NiNb2O6 in P321 / r2SCAN+U shifted to the HSE06 gap / lowest photon energy with direct absorption coefficient α_dir ≥ 1 μm⁻¹: 4.02 eV / computed energy difference ΔE (absorption onset minus band gap): 0.18 eV / lowest photon energy with direct absorption coefficient α_dir ≥ 10 μm⁻¹: 4.29 eV / absorption coefficient at 589 nm from direct transitions: 0.00 per μm / ideal PCE at 0.5 μm absorber thickness (direct transitions only): 0.0 %